Calculated properties

1. Ir1 Pt3 (P4/mmm): GGA-PBEsol (remark: doubtful) electronic DOS in a window of about ±0.2 eV centered on the Fermi energy 1.558 states/eV per atom
2. Hf1 Ru1 Ti4 (P4/mmm): GGA-PBEsol elastic stiffness constant C33 169.2 GPa, elastic stiffness constant C44 72.27 GPa, direction-averaged ω_p 4.300 eV, Drude plasma frequency for light polarized in the basal plane 4.835 eV, Drude plasma energy ħω_p along the c axis 2.954 eV, ρ × λ (directional average) 9.346 10⁻¹⁶ Ω m²
3. Ga1 Ni1 Zr4 (I422): MACE-MPA-0 (machine-learned potential) minimum optical phonon frequency ω_min at the Γ point (imaginary modes negative) 58.81 1/cm
4. Cd2 In1 O8 Sc3 (R-3m): r²SCAN enthalpy of formation -2.75 eV atom⁻¹
5. H1 O1 Se1 Y1 (P2_1/m): DD-r2SCANH theoretical band gap 3.78 eV
6. Cu1 Ru2 Sc3 (P4/mmm): rev-vdW-DF2 (remark: doubtful: it includes the strain energy of another functional's geometry) enthalpy of formation -0.55 eV atom⁻¹
7. Li1 Rb1 S2 Zn1 (C2/c): r²SCAN average nearest-neighbor distance at the 4-coordinate Li site 2.477 Å
8. trigonal Se (P3121), -0.75% biaxial strain in the (10-10) plane: r2SCAN+D3(BJ) minimum optical phonon frequency ω_min at the Γ point (imaginary modes negative) 107.1 1/cm
9. Cu1 Ir2 Zn3 (Cmmm): r²SCAN minimum optical phonon frequency ω_min at the Γ point (imaginary modes negative) 56.79 1/cm
10. Cl4 F2 Sr1 Zn2 (C2/m): SevenNet-0+D3(BJ) (machine-learned potential) enthalpy of formation -2.02 eV atom⁻¹
11. ZrSi3C4 (P-4m2): GGA-PBEsol enthalpy of formation -0.06 eV atom⁻¹
12. Ba1 Pd2 Sn2 (C2/m), ε = +2.4% along [100], all other strain components zero: HSE06 theoretical band gap 0.00 eV